{"compound": "lead zirconium titanium oxide (Pb2ZrTiO6)", "space_group": "Pmm2, #25", "method": "DFT-HSE06", "calculated minimum vertical gap between the valence and conduction bands [eV]": 3.69, "density ρ [g/cm^3]": 7.78, "E_hull (compound itself excluded from the hull) [meV per atom]": 38}
{"compound": "rubidium vanadium fluoride (Rb3VF5)", "space_group": "P4/mmm, #123", "method": "r2SCAN+U", "average volume per atom [A^3/atom]": 18.6}
{"compound": "lanthanum manganese iron oxide (La3Mn2Fe3O12)", "space_group": "R3, #146", "method": "DFT-r2SCAN", "density ρ [g/cm^3]": 6.38, "E_hull (compound itself excluded from the hull) [meV per atom]": 44, "cohesion energy [eV atom⁻¹]": 5.90}
{"compound": "lithium silver fluoride (LiAgF4)", "space_group": "C2/m, #12", "system": "nonmagnetic calculation", "method": "DFT-r2SCAN", "calculated minimum vertical gap between the valence and conduction bands [eV]": 1.61}